formula	symmetry	case	functional	theoretical minimum vertical band gap [eV]
CaHF	F-43m	-	GW (G0W0 from PBE)	8.490
Ba<sub>2</sub>CuO<sub>2</sub>Cl	R-3m, no. 166	+2% (0001) biaxial strain, out-of-plane dimension fixed	PBE	2.304